Calculated properties

Q: What does DFT (r2SCAN) give for hexagonal close-packed Sr?
A: The density of states within about 0.2 eV of the Fermi level is 1.276 states/eV per atom and the mean Fermi velocity is 3.324 10⁵ m/s.